## clean Si(001)-2×1, band of the rock of PH2 bonded to Ge (one mode per cell) at the reacting site after the step PH3(g) → PH2* + H* (at the two atoms of one dimer (bare Ge and bare Ge)), 2.4 nm² cell
r2SCAN+rVV10 results
remark: the product may have lower forms
harmonic wavenumber: 688 cm⁻¹
ν̃_harm with H replaced by ²H: 494 cm⁻¹

## α-quartz SiO2 [P3221], P on Si's site next to interstitial H, charge 0, C1 symmetry, local vibrational mode: the 3rd highest of 6, a bend or wag of H across its bond to P
HSE06 at r2SCAN's lattice results
remark: may lie within the host's longitudinal optical band
harmonic wavenumber: 1273 cm⁻¹